First-principles data

Compound; Space group; Case; Functional; Remark; Result
IrAl; P213, No. 198; -; HSE06; -; calculated bandgap energy 0.26 eV
W3Te2Se4; Cmcm; -; HSE06; -; calculated bandgap energy 1.21 eV
Ba2Ca3Si2N6; C2/c, No. 15; -; HSE06; -; calculated lowest direct bandgap 3.06 eV
AcSi2; P6/mmm, No. 191; (11-20)-oriented surface; PBEsol; -; vacuum work function 3.38 eV
K2PdAs2S5; Cmcm, No. 63; -; r2SCAN; -; formation enthalpy -0.64 eV/atom
Zr3GeO8; I-42m, No. 121; -; r2SCAN; -; "ρ_calc 5.97 g/cc; ΔE vs. competing phases 2 meV per atom; E_coh 6.91 eV/atom"
LiNi2H3; I4/mmm, No. 139; -; r2SCAN; -; "ρ_calc 5.63 g/cc; ΔE vs. competing phases 97 meV per atom; E_coh 3.12 eV/atom; DOS(EF) 0.33 per eV per atom"
BaSm2WON4; I4/mcm; -; HSE06; 4f levels left out; "calculated lowest direct bandgap 2.07 eV; calculated band gap with SOC 2.07 eV"
double perovskite Ba2CaWO6; Fm-3m, No. 225; -; r2SCAN; -; incompressibility 125 GPa
CdNiF6; R-3, No. 148; start: r²SCAN; GW (G₀W₀@r2SCAN); -; calculated bandgap energy 4.34 eV
NaAg3Bi3AuCr16O56; I4, No. 79; -; r2SCAN; -; ΔE vs. competing phases 15 meV per atom
Hf6Ga3Ge6SiTe2; Imm2, No. 44; -; r2SCAN+rVV10; -; incompressibility 97 GPa